NbW₃Se₇Te in P3m1, trigonal by vdW-DF-cx → DOS within ~0.4 eV of E_F 0.279 states/eV per atom
MgY2N in P63/mmc, Co substituting for Mg, 1 in 8 by DFT (r2SCAN) → DOS within ~0.4 eV of E_F 0.623 states/eV per atom, spin polarization ratio near the Fermi energy -3.59 %, total magnetization of the cell 5.905 μ_B, maximum local spin moment 2.008 μ_B
Mg₂FeCu₇In₂ in Pm, monoclinic, far pair by DFT (LDA) → DOS within ~0.4 eV of E_F 0.609 states/eV per atom, spin polarization ratio near the Fermi energy -28.78 %, total magnetization of the cell 4.504 μ_B, maximum local spin moment 2.242 μ_B
Ta₃W₂N₅ in P6̄m2, hexagonal, neutral tantalum-on-tungsten antisite (Ta_W), 40-atom cell by BEEF-vdW → DOS within ~0.4 eV of E_F 0.340 states/eV per atom